- monoclinic hafnium(IV) oxide, S–Sc complex (S_O–Sc_Hf), charge 0, spin 1/2, on the O site with 3 Hf at a mean 2.08 Å, about C1 symmetry, nucleus: O with 4 Hf at 2.15 to 2.26 Å, 2.84 Å from the atom with the most spin: HSE06 hybrid DFT (remark: this charge is never the stable one) integrated p spin density inside the atomic PAW sphere 0.034 electrons
- a free-standing (100) film of 3 cation layers cut from tetragonal (P42/nmc) Hf0.5Zr0.5O2, indexed on a 3.6 × 3.6 × 5.2 Å cell, Hf and Zr in alternate planes, bare: r²SCAN+rVV10 (remark: not checked against measurements; the film left that phase as it relaxed, and what it became depends on the search) unsigned vacuum potential jump ΔV_vac between opposite faces 0.43 eV
- Ge(111), with one H on each top Ge atom, etch step (*Ge)SiH(OH)2 + H2O(g) → *GeH + SiH(OH)3(g) (H2O breaking the last Si-Ge back bond), 1.25 nm² cell: RPBE//r²SCAN+rVV10 (remark: r2SCAN+rVV10 missed its lab check on barriers) intrinsic activation barrier (referenced to the adsorbed reactants) 1.10 eV, E(TS) − E(separated reactants) 0.96 eV, activation energy of the reverse reaction starting from the adsorbed products 1.74 eV
- 4H-carborundum, Ge–S complex (Ge_Si–S_C), at h-C and h-Si lattice sites, total magnetization 0 μB for q = +2 and 1 μB for q = +1: DD-r²SCAN (remark: the pair isn't bound at some charges; from an extrapolated curve; such barriers missed their lab check, and real ones can be far lower) electron capture barrier Eb (classical, CCD, initial charge state q = +2) 0.13 eV, electron capture barrier from Marcus theory (initial charge state +2) 0.02 eV, Marcus barrier for valence-band hole capture by the +1 charge state 1.89 eV
- Pt in place of one Ni atom 4.0 Å below the ferromagnetic Ni(111) surface: rev-vdW-DF2 (remark: this method missed its lab check on pure metals) energy to replace one nickel atom with platinum, using solid platinum and ferromagnetic solid nickel as reservoirs -0.10 eV
- alpha-gallium mononitride, Mn–Be complex (Mn_Ga–Beᵢ), charge +1, spin 5/2, about Cs symmetry, nucleus: N with 1 Be at 1.66 Å, 3 Ga at 1.98 to 2.06 Å and 1 Mn at 2.18 Å, 2.18 Å from the atom with the most spin, mean of 2 alike: HSE06 hybrid DFT ¹⁴N principal hyperfine coupling constant (smallest in magnitude) 2.31 MHz, nitrogen-14 hyperfine interaction tensor eigenvalue with the middle absolute value 2.50 MHz, largest-magnitude principal component of the nitrogen-14 hyperfine interaction 3.74 MHz, core-polarization contribution to the ¹⁴N isotropic hyperfine coupling constant -0.38 MHz
- rutile titanium(IV) oxide, Co replacing Ti (Co_Ti), spin magnetic moments of 4 and 3 μB in charge states -1 and -2, respectively: HSE06 hybrid DFT (remark: the spin is unsure; depends on the cell's size; the host also self-traps holes; such barriers missed their lab check, and real ones can be far lower) ΔEb for hole capture, q = -2 (classical, from potential energy curves along the configuration coordinate) 0.08 eV, Marcus barrier for valence-band hole capture by the -2 charge state 0.08 eV
- polar Pca2₁ Hf₀.₅Zr₀.₅O₂ with cation-site fractions of 6.25% Y and 6.25% Ta, εxx = εyy = +2% referred to the polar phase's (001) plane, this phase's own lowest-energy orientation, one SQS realization, Hf₁₄Zr₁₄Y₂Ta₂O₆₄: r²SCAN+rVV10 (remark: not checked against measurements) min(apc, bpc, cpc) 4.992 angstrom, intermediate pseudo-cubic cell parameter 5.151 angstrom, longest pseudocubic axis 5.361 angstrom
- the aqueous cleavage of the Si-N bond of Si(NH2)F2-N(SiH3)2 (a cluster model of silicon nitride) by H3PO4 with H3O⁺, 3 further explicit waters, etchant at 1 mol/L, its parts already together, associative path: PBE0-D3(BJ)/SMD//B3LYP-D4 (remark: this method missed its lab check) Gibbs free energy of the reactant complex relative to the separated reactants at 25 °C 12.9 kJ/mol, Gibbs free energy of the first intermediate (adduct) relative to the separated reactants at 25 °C -21.8 kJ/mol, G_rel(TS2) at 25 °C (Si–O bond making, isolated reactants = 0) -7.4 kJ/mol, ΔG(IM2) relative to isolated reactants (adduct, T = 25 °C) -22.3 kJ/mol, ΔG(separated reactants → H-transfer TS3) at 25 °C 1.4 kJ/mol, Gibbs free energy of the third intermediate (adduct) relative to the separated reactants at 25 °C -46.5 kJ/mol
- the reaction Ru(CH2CHCHCH2)(PhEt)* → Ru(CH2CHCHCH2)* + PhEt* on Ru(0001) precovered with 7.5 H per nm², 1.59 nm² cell, PhEt: ethylbenzene: RPBE//rev-vdW-DF2 (remark: a bond is so stretched that an adsorbate may be little more than its pieces) barrier height from the adsorbed reactant to the transition state 0.02 eV
- ZrCp adsorbed on Al-terminated D023-ZrAl3(110): rev-vdW-DF2 Bader charge on the adsorbate (net) 0.65 e, ΔΦ upon adsorption (1 adsorbate per 1.47 nm²) -0.09 eV, wavenumber of the stiffest harmonic adsorbate mode 3156 cm-1
- low-cristobalite SiO₂(101) (single-silanol coverage: 4.9 nm⁻²), band of the antisymmetric Mo-Cl stretch of Cl bonded to Mo (one mode per cell) at the reacting site before the step O-MoCl4* + SiH4 → O-MoHCl3* + SiH3Cl (earlier: MoCl5 binds at O-H and loses Cl as HCl), simulation cell of 1.6 nm²: DFT (PBEsol) bond length averaged over the stretching bonds 2.236 angstrom
- cubic yttrium sesquioxide, Si replacing Y (Si_Y), Y sublattice position coordinated by 6 O atoms, mean separation 2.28 Å, total spin magnetization 1 μB (charge state 0), 0 μB (charge state -1), metastable state of the 0 defect: HSE06 + one-dimensional multiphonon theory (remark: it has rearranged away from the named sites; one charge is never the lowest (negative U); the host also self-traps holes; from an extrapolated curve; other routes probably dominate; such values missed their lab check badly, and real capture can be far faster) hole capture cross section by direct multiphonon emission at 300 K for the defect in charge state -1 2.3e-24 cm², hole capture cross section by direct multiphonon emission at 450 K for the defect in charge state -1 5e-23 cm², nonradiative hole capture coefficient at 300 K, direct multiphonon emission, for a centre initially in charge state -1 1.6e-17 cm³/s, activation energy of the hole capture cross section near 300 K for charge state -1 0.16 eV
- a-InGaZnO (In:Ga:Zn = 2:1:3), O atom (bonded to 2 In and 2 Zn; 3.08 Å from the defect) at an O vacancy holding one H (charge -1; as H on metal; the missing O was bonded to 2 In and 1 Ga; nearest metals In at 1.9 Å, Ga at 1.9 Å, In at 2.4 Å, Zn at 2.6 Å and Zn at 3.3 Å): r2SCAN meta-GGA (remark: not checked against measurements; a learned potential made the glass; it may ionize in a larger cell; metals trap two of the electrons, and in HSE06 such forms are almost never as stable as charge +1; without the cell's charged background, about 0.2 eV higher per unit of positive charge; with the core hole its sign may differ) initial-state O 1s core-level binding energy shift relative to the O average in the defect-free film -0.16 eV, O 1s BE shift (initial state only, same atom, defective minus pristine) -0.01 eV
- cubic Pt (platinum) (space group Fm3̄m), suspended (111)-oriented film, 1.13 nm in thickness,, slab of 5 atomic layers, ordered N adlayer (7.5 atoms/nm²) on the top surface, 300 K, transport along [12̄1]: PBEsol + non-self-consistent spin-orbit coupling (remark: not checked against measurements) ballistic conductance per unit width 16.5 G₀/nm, ballistic conductance per unit area 1.13 ×10¹⁵ S/m², area-normalized ballistic conductance relative to bulk 0.635, electrical conductivity normalized to the bulk value for the same constant relaxation time 0.475, ballistic conductance relative to the clean film along the same crystal direction 0.746
- the reaction Al(Me-amd)(CH3)2* → Al(CH3)2* + Me-amd* on Al/Cu-terminated η2-CuAl(001) (axes b < c < a), Me-amd: N,N'-dimethylacetamidinate: harmonic transition-state theory on r²SCAN+rVV10//rev-vdW-DF2 (remark: the same calculation in rev-vdW-DF2 missed its lab check on barriers; no saddle was found on the path) lg(k_fwd/s⁻¹) at 200 °C 11.9, lg(k_fwd/s⁻¹) at 300 °C 12.4, lg(k_fwd/s⁻¹) at 400 °C 12.8, base-10 logarithm of the per-site reverse rate constant in s⁻¹ at 300 °C and unit coverages 9.8, log10 of the fraction of gas-phase collisions with the surface that lead to reaction at 300 °C 0.0